DFT results

WFe2O6 (P42/mnm) was studied in r2SCAN+U, where its D_calc equals 6.73 g/cm^3 and its formation energy with respect to competing phases equals 13 meV atom⁻¹.
BeAl2SiN4 (I-4) was studied in DFT-r2SCAN, where its r2SCAN electronic dielectric constant equals 4.27.
Within DFT-r2SCAN, In2Sn2Bi (Cmcm) is found to have a calculated VBM–CBM gap of 0.0 eV.
Within r2SCAN+U, sodium cuprate(III) (Cmcm) is found to have an enthalpy of formation of -1.1 eV per atom.
Within r2SCAN+U, Ni4ZnO5 (C2/m) is found to have an enthalpy of formation of -1.3 eV per atom.
The (0001) surface of MnAl6C4 (P-3m1) was studied in DFT-r2SCAN, where its E_surf equals 1.2 J/m^2.
2H-barium nickelate (temperature: 900, bands: hse06, carriers: electrons, doping: 19) was studied in phonons at Γ and the response to a field (r2SCAN+U), where its effective PO phonon energy ħω_PO equals 30 meV.
Within Boltzmann equation in PET-MAD, on a structure that the potential relaxed and DFT didn't, BaLa2Ga4Ge4As4O2 (R-3m) (temperature: 300) is found to have a directionally averaged lattice contribution to the thermal conductivity at 300 K (MLFF + BTE) of 7.42 W/m·K, a largest principal value of the lattice thermal conductivity tensor at 300 K (machine learning interatomic potential, phonon BTE) of 8.84 W/m·K, a phonon thermal conductivity κph in the direction where it is lowest, from the Boltzmann equation with an ML potential at 300 K of 4.59 W/m·K, a κL,max/κL,min at 300 K (MLIP, BTE) of 1.92, a directionally averaged lattice thermal conductivity κL of the isotopically pure crystal at 300 K from the phonon BTE with an ML potential of 7.55 W/m·K and a mean relative phonon linewidth at 300 K (BTE, machine-learning potential) of 1.06 %.
gallium vanadate (C2/m) was studied in r2SCAN+U, where its optical dielectric constant equals 5.08, its lowest zone-center optical phonon frequency equals 98 1/cm, its max. Gamma-point phonon frequency (incl. LO/TO splitting) equals 1058 1/cm, its lowest IR-active phonon frequency equals 130 1/cm and its birefringence in the static limit equals 4.48.
Within DD-RSH-CAM with spin-orbit coupling, TlSrHfTaO6 (P4/nmm) is found to have a calculated VBM–CBM gap of 3.9 eV.
The (001) surface of Rb2Au3 (Immm) was studied in DFT-r2SCAN, where its E_surf equals 0.2 J/m^2.
Within DFT-r2SCAN, Gd2Mn2O7 (Fd-3m) is found to have a cell volume per atom of 11 Å³ per atom.
GaIn3Ba2P4 (P3m1) was studied in G₀W₀@r2SCAN (with r2SCAN's spin-orbit coupling added), where its calculated min. direct gap (G0W0, incl. SOC) equals 0.60 eV and its lowest direct bandgap relative to the fundamental bandgap (one-shot GW with spin-orbit interaction) equals 0.00 eV.
Within r2SCAN+rVV10, arsenic selenide (Pnma) is found to have a shear modulus of 10 GPa and an elastic modulus of 27 GPa. In the lab, As2Se3 (amorphous) shows a shear modulus of 8 GPa. In the lab, As2Se3 (amorphous, glass) shows a Young's modulus of 18.3 GPa.
CaGe2S2 (R-3m) was studied in G₀W₀@HSE06 with spin-orbit coupling, where its E_inv (G0W0, negative for inverted bands) equals 0.48 eV and its energy margin of the topological classification (G0W0) equals 0.48 eV.
SiTe2O8 (C2) was studied in Boltzmann equation in the hybrid HSE06, where its wave-like tunneling fraction of κL at 300 K from the Boltzmann transport equation with HSE06 equals 1.43 %, its HSE06 Boltzmann-transport lattice thermal conductivity anisotropy (highest/lowest direction) at 300 K equals 1.98, its phonon thermal conductivity κph at 300 K in the direction of poorest heat conduction, calculated with HSE06 equals 12.5 W/m·K, its mode-averaged relative phonon linewidth ⟨Γ/ω⟩ (HSE06 + BTE, 300 K) equals 0.74 % and its average κL at 300 K (HSE06, BTE) equals 19.51 W/m·K.
cadmium metagermanate perovskite was studied in DFT-r2SCAN, where its enthalpy of formation equals -1.6 eV per atom.
Within DFT-r2SCAN, the (111) surface plane of AlPt2 (Fm-3m) is found to have an E_surf of 1.8 J/m^2.
Within DFT-r2SCAN, cobalt monogermanide (Pnma) is found to have a cell volume per atom of 13 Å³ per atom.
Ga4BeS7 (Imm2) was studied in DFT-r2SCAN, where its bulk modulus B equals 49 GPa.
The (112) surface plane of Co4YLu (Immm) was studied in DFT-r2SCAN, where its E_surf equals 1.6 J/m^2.
Within DFT-r2SCAN, LiCuRu4O8 (F-43m) is found to have a D_calc of 6.66 g/cm^3, a formation energy with respect to competing phases of 81 meV atom⁻¹, a cohesive energy of 4.93 eV per atom and a density of states at the Fermi energy of 0.16 per eV per atom.
Hf4Ta3Mo4Os (Amm2) was studied in DFT-r2SCAN, where its enthalpy of formation equals -0.2 eV per atom.
Sn3MoTa6Hf2 (Cccm) was studied in DFT-r2SCAN, where its D_calc equals 13.90 g/cm^3, its formation energy with respect to competing phases equals 140 meV atom⁻¹, its cohesive energy equals 6.39 eV per atom and its density of states at the Fermi energy equals 1.04 per eV per atom.